Calculated properties

Crystal; Space group; System; Method; Remark; Result
LiIrSn4; I4/mcm; r2SCAN structure; r2SCAN + Boltzmann transport with a constant relaxation time; "this method missed its lab check on Hall coefficients for a constant mean free path; the mean Hall coefficient's sign depends on the scattering that is assumed; so anisotropic that a polycrystal's value can lie far from the mean"; "ordinary RH at 295 K (H ∥ a, low-field limit, negative if electron-like) 9.60 ×10⁻¹⁰ m³/C; normal Hall coefficient at 295 K in a weak magnetic field parallel to c (negative for n-type conduction) 5.16 ×10⁻¹⁰ m³/C; orientationally averaged weak-field ordinary Hall coefficient at 295 K 8.12 ×10⁻¹⁰ m³/C"
SiC (silicon carbide); #186; γ-line for a rigid shift of 1/3[2-1-10] on the (0001) plane, 4H polytype, shuffle set, 3% compressive strain normal to the slip plane, work against the constant normal stress included; PBEsol on r2SCAN geometries; not checked against measurements; unstable stacking fault energy γ_usf with in-plane relaxation also allowed 3676 mJ/m²
clean copper (111) surface; -; "bis(ethylcyclopentadienyl)ruthenium adsorbed on a full inhibitor layer of butylamine (bound by BuNH2 → C4H10N* + ½ H2; 6.1 per nm²), 1.48 nm² surface unit cell, gas-phase pressure of 10 Pa"; transition-state theory on optB88-vdW//r2SCAN+rVV10; "not checked against measurements; with estimated vibrations"; common logarithm of the fraction of sites occupied by the intact molecule at equilibrium at 250 °C, disregarding reactions -9.9
tetragonal (P42/nmc) Hf0.5Zr0.5O2 with La on 3.12% of the cation sites, Sc on 3.12% of the cation sites and compensating vacancies on 1.56% of the O sites; -; stress-free, one quasi-random Hf15Zr15LaScO63 cell; DFT (r2SCAN); "not checked against measurements; the tetragonal cell is distorted, and is tetragonal only on average"; tr(ε∞)/3 4.83
Rh; Fm-3m; free-standing 1.14 nm thick (100) film, 6 atomic layers, with 6.9 N atoms/nm² adsorbed in an ordered layer on the top face; DFT (r2SCAN); -; DOS at EF per conductor atom 1.63 states/(eV atom)
zircon-type hafnium silicate; -; tungsten interstitial; DFT (r2SCAN); -; "Bader charge of the W atom in charge state +6 3.09 e; Bader charge of the W atom in charge state +5 2.71 e; Bader charge of the W atom in charge state +3 1.93 e; Bader charge of the W atom in charge state +2 1.55 e; Bader charge of the W atom in charge state +1 1.14 e; Bader charge of the W atom in charge state 0 0.59 e"
fluorosilicate glass (SiOF) with 7% F (modelled as Si36F8O68); -; reaction Si-F + HBr → Si-Br + HF of one molecule with one Si-F bond, at one 1.58 Å bond picked for a low transition state, with the attacked Si bonded to 1 F and 3 O, and the leaving F to 1 Si, with the molecule beside it, before it reacts; r2SCAN+rVV10; the glass is a bond-switching model; "leaving-group distance d(Si–F_lg) at the attacked Si 1.58 Å; distance between the attacked Si and the Br of the molecule 5.12 Å; distance of the transferred hydrogen atom from the molecule's bromine atom 1.43 Å; distance between the leaving F and the transferred H 2.32 Å"
clean tungsten (110) surface; -; "reaction MoCl5 → MoCl4* + Cl* at a full inhibitor layer of acetylacetone (enol) (bound by Hacac → C5H7O2* + ½ H2; 2.7 per nm²), surface cell area 1.48 nm²"; r2SCAN+rVV10; "not checked against measurements; an unconfirmed saddle; other bonds change too; the inhibitors move aside, over an unknown barrier"; "transition-state energy referenced to the reactants at infinite separation -1.21 eV; Ea from the adsorbed state 0.50 eV; inhibitor-induced shift in transition-state energy (inhibited minus uninhibited surface, each at its best site) 5.55 eV"
Rh_5 on α-cristobalite SiO2(101) with 4.9 F/nm²; -; -; r2SCAN+rVV10; "this method missed its lab check; reactions weren't searched for, so a lower one may exist"; ΔE (surface-bond-breaking vs lowest-energy intact configuration) -0.21 eV
clean molybdenum (110) surface; -; "reaction Mo(CO)6 → Mo(CO)5* + CO* at a full inhibitor layer of methanethiol (bound by MeSH → CH3S* + ½ H2; 7.8 per nm²), 1.54 nm² surface unit cell, gas-phase pressure of 10 Pa"; transition-state theory on rev-vdW-DF2//r2SCAN+rVV10; "not checked against measurements; a by-product's leaving isn't counted; from a constrained structure, not a true saddle; the product can fall back, so it assumes a further step that takes 1 s; with estimated vibrations"; "common logarithm of the net per-site reaction rate in s⁻¹ at 150 °C, competition from other reactions ignored -21.9; common logarithm of the net per-site reaction rate in s⁻¹ at 250 °C, competition from other reactions ignored -20.7; common logarithm of the net per-site reaction rate in s⁻¹ at 350 °C, competition from other reactions ignored -19.8"
the gas-phase abstraction PtF6 + CH3 → PtF5 + CH3F; -; -; ωB97M-V//ωB97X-D3(BJ); "this method missed its lab check on activation energies; spin-contaminated; part of the path wasn't followed, so the barrier may be higher; strong spin-orbit coupling is left out"; transition-state enthalpy at 298 K (relative to the separated reactants, doublet path) 1.1 kJ/mol
zinc-blende indium phosphide; -; pair made of substitutional silicon on the indium site and antisite phosphorus on the indium sublattice, charge +1, Cs symmetry, local vibrational mode: the highest of 10 found about its light atoms, mainly a stretch of P-Si; HSE06 at r2SCAN's lattice; "the defect has a further local mode, which wasn't calculated; further local modes may be missing"; harmonic mode frequency ω (64-site supercell, Brillouin zone sampled at one point) 483 cm-1